Computed values

We ran HSE06 on the (110) surface of InGaAs2 in Amm2 (8.7 Å film) and found that its computed bandgap energy is 0.00 eV. When Ga0.5In0.5As (alloy, F-43m) is measured, the band gap is 0.72 eV (polycrystal, 300 K, direct, n = 5e16 to 2.5e18 cm-3, photoconductivity).
When the (110) facet of InFeZr2 in P4/mmm (11.1 Å film) is calculated with HSE06, the computed bandgap energy is 0.00 eV.